ferroelectric orthorhombic hafnium oxide, pair made of a Si-on-Hf substitution and a Si-on-Hf substitution, charge -1, spin 1/2, about C1 symmetry, nucleus: O with 3 Hf at 2.05 to 2.19 Å, 2.74 Å from the atom with the most spin
functional: r2SCAN on HSE06 geometries
remark: this charge is never the stable one; the electron may be partly the host's own; in a test radical the isotropic part was over 25% off the all-electron value
isotropic ¹⁷O hyperfine coupling a: -21.6 MHz
axial ¹⁷O hyperfine coupling b (A∥ = a + 2b): -3.25 MHz

α-alumina, pair made of the O self-interstitial and a Hf-on-Al substitution, charge +2, spin 1/2, about C1 symmetry, nucleus: O with 3 Al at 1.86 to 2.01 Å and 1 Hf at 1.99 Å, 2.37 Å from the atom with the most spin
functional: DD-PBE0 on HSE06 geometries
isotropic ¹⁷O hyperfine coupling a: -3.75 MHz
axial ¹⁷O hyperfine coupling b (A∥ = a + 2b): -5.10 MHz
quadrupole coupling eQVzz/h of ¹⁷O: 2.42 MHz
net spin on the atom (in its Voronoi cell): 0.025 electrons